Computed values

tetragonal Ti$_2$Ni$_2$Al in P4/mbm, Cu on the Ni site, 1 in 12 / PET-OMat-S (machine-learned potential) / substitutional energy: 0.66 eV
hexagonal TiPdGe in P6$_3$mc / WC (remark: doubtful: it includes the strain energy of another functional's geometry) / formation energy per atom: -0.66 eV atom⁻¹
rhombohedral Sn$_2$AsTe in R3m / PBEsol / density of electronic states g(E) within roughly 0.2 eV on either side of the Fermi level: 0.467 states/eV per atom / ⟨v$_F$⟩: 6.727 10⁵ m/s / G$_H$: 18.90 GPa / Hill-averaged Young's modulus: 49.88 GPa / elastic constant C$_{11}$: 71.46 GPa / elastic constant C$_{12}$: 37.30 GPa
triclinic Zr$_2$Cu$_2$P$_3$ in P$\bar{1}$, neutral antisite P on the Cu sublattice (4-fold site), 28-atom cell, from the pure elements / LDA (remark: doubtful: it includes the strain energy of another functional's geometry) / energy of formation: 1.63 eV